Computed values

## hexagonal Ba3CoN3 (P63/m)
r2SCAN results
largest site-resolved magnetic moment: 2.01 Bohr magnetons
saturation magnetisation μ_0M_s: 0.00 T
energy of the lowest non-ferromagnetic order relative to the ferromagnetic state: -57 meV per magnetic atom

## cubic N3Zr4 (Pm-3m)
r2SCAN results
remark: the magnetic order is undecided
largest site-resolved magnetic moment: 0.09 Bohr magnetons
saturation magnetisation μ_0M_s: 0.09 T
absolute DOS spin polarization at E_F: 4 %
energy of the lowest non-ferromagnetic order relative to the ferromagnetic state: 1 meV per magnetic atom

## cubic MnOsV2 (Fm-3m)
r2SCAN results
largest site-resolved magnetic moment: 3.03 Bohr magnetons
saturation magnetisation μ_0M_s: 0.12 T
absolute DOS spin polarization at E_F: 41 %

## rhombohedral NiO21Pb6SbSi6Tl (R-3)
r2SCAN results
remark: the magnetic order is undecided
largest site-resolved magnetic moment: 1.63 Bohr magnetons
saturation magnetisation μ_0M_s: 0.04 T
energy of the lowest non-ferromagnetic order relative to the ferromagnetic state: 0.0 meV per magnetic atom

## triclinic As6Ca3Fe5Ga (P1)
r2SCAN results
largest site-resolved magnetic moment: 2.97 Bohr magnetons
saturation magnetisation μ_0M_s: 0.00 T
energy of the lowest non-ferromagnetic order relative to the ferromagnetic state: -113 meV per magnetic atom

## rhombohedral Bi2MnO6Ti (R3)
r2SCAN+U results
largest site-resolved magnetic moment: 4.13 Bohr magnetons
saturation magnetisation μ_0M_s: 0.00 T
energy of the lowest non-ferromagnetic order relative to the ferromagnetic state: -1 meV per magnetic atom

## monoclinic Ag5CrGa5Mn4Te15 (Cm)
r2SCAN results
remark: the magnetic order is undecided
largest site-resolved magnetic moment: 4.35 Bohr magnetons
energy of the lowest non-ferromagnetic order relative to the ferromagnetic state: -35 meV per magnetic atom

## trigonal CdMn3O14Sb4 (P3121)
r2SCAN+U results
remark: the magnetic order is undecided
largest site-resolved magnetic moment: 4.30 Bohr magnetons
saturation magnetisation μ_0M_s: 0.22 T
energy of the lowest non-ferromagnetic order relative to the ferromagnetic state: -3 meV per magnetic atom

## triclinic BaCs4KNi6O12 (P-1)
r2SCAN+U results
largest site-resolved magnetic moment: 1.58 Bohr magnetons
saturation magnetisation μ_0M_s: 0.00 T
energy of the lowest non-ferromagnetic order relative to the ferromagnetic state: -16.1 meV per magnetic atom

## orthorhombic BiCs3SbY (Pmmm)
r2SCAN results
remark: the magnetic order is undecided
largest site-resolved magnetic moment: 0.13 Bohr magnetons
saturation magnetisation μ_0M_s: 0.01 T
absolute DOS spin polarization at E_F: 54 %

## orthorhombic ClFNi2O3Se (P212121)
r2SCAN results
largest site-resolved magnetic moment: 1.63 Bohr magnetons
saturation magnetisation μ_0M_s: 0.00 T
energy of the lowest non-ferromagnetic order relative to the ferromagnetic state: -19 meV per magnetic atom

## orthorhombic CN2V4 (Cmmm)
r2SCAN results
largest site-resolved magnetic moment: 0.53 Bohr magnetons
saturation magnetisation μ_0M_s: 0.00 T
absolute DOS spin polarization at E_F: 0.00 %
energy of the lowest non-ferromagnetic order relative to the ferromagnetic state: -11 meV per magnetic atom